Simulation summary

| Formula | Symmetry | Case | Functional | Remark | Result |
|---|---|---|---|---|---|
| silicon-I | - | nearest-neighbor S<sub>Si</sub>–Ga<sub>Si</sub> pair, charge +1, atom: S with 3 Si at 2.36 Å and 1 Ga at 2.64 Å, part of the defect | HSE06 ΔSCF on r2SCAN geometries | such values missed their lab check, which had only other elements; one k-point can split like atoms by about 0.3 eV; less sure, as charge may have moved towards the hole | core-level S 2p binding-energy shift (relative to S on Si's site at charge 0) 0.93 eV |
| molybdenite (molybdenum disulphide) | P6<sub>3</sub>/mmc | C<sub>S</sub> defect, 2H polytype, at the measured lattice, charge 0, atom: S with 3 Mo at 2.44 Å and 1 C at 2.54 Å, 2.5 Å from the defect | r2SCAN ΔSCF | such values missed their lab check, which had only other elements | core-level S 2p binding-energy shift (relative to the perfect crystal) -0.10 eV; initial-state part of the S 2p shift (relative to the perfect crystal) 0.07 eV; final-state (screening) part of the S 2p shift (relative to the perfect crystal) -0.17 eV |
| α-quartz silicon dioxide | P3<sub>2</sub>21 | nearest-neighbor Na<sub>i</sub>–S<sub>O</sub> pair, charge -1, atom: S with 1 Si at 1.99 Å and 1 Na at 2.54 Å, part of the defect | PBEsol ΔSCF on r2SCAN geometries | such values missed their lab check, which had only other elements | core-level S 2p binding-energy shift (relative to S on O's site at charge 0) -2.72 eV |
| monoclinic hafnia | - | S<sub>O</sub> defect, charge +2, on the O site with 3 Hf at 2.04 to 2.14 Å, atom: S with 1 O at 1.72 Å and 5 Hf at 2.49 to 3.33 Å, part of the defect | PBEsol ΔSCF on r2SCAN geometries | such values missed their lab check, which had only other elements | core-level S 2p binding-energy shift (relative to S on O's site at charge 0) 2.95 eV |
| wurtzite ZnO | P63mc | S on O's site next to a vacancy of O, charge 0, atom: S with 4 Zn at 2.24 to 2.27 Å, part of the defect | r2SCAN ΔSCF | such values missed their lab check, which had only other elements | core-level S 2p binding-energy shift (relative to S on O's site at charge 0) -0.01 eV; initial-state part of the S 2p shift (relative to S on O's site at charge 0) 0.08 eV; final-state (screening) part of the S 2p shift (relative to S on O's site at charge 0) -0.09 eV |
| 2H-tungsten disulphide | P6<sub>3</sub>/mmc | Ta<sub>W</sub> defect, 2H polytype, at the measured lattice, charge -1, atom: S with 2 W at 2.41 Å and 1 Ta at 2.44 Å, 2.4 Å from the defect | HSE06 ΔSCF on r2SCAN geometries | such values missed their lab check, which had only other elements | core-level S 2p binding-energy shift (relative to the perfect crystal) -0.75 eV |
| monoclinic gallium(III) oxide | - | nearest-neighbor v<sub>O</sub>–S<sub>O</sub> pair, charge +2, on the O site with 4 Ga at 1.87 to 2.07 Å and the O site with 3 Ga at 1.84 to 1.94 Å, atom: S with 4 Ga at 2.23 to 2.85 Å and 4 O at 2.81 to 2.85 Å, part of the defect | r2SCAN ΔSCF | such values missed their lab check, which had only other elements | core-level S 2p binding-energy shift (relative to S on O's site at charge 0) 0.94 eV; initial-state part of the S 2p shift (relative to S on O's site at charge 0) 1.00 eV; final-state (screening) part of the S 2p shift (relative to S on O's site at charge 0) -0.06 eV |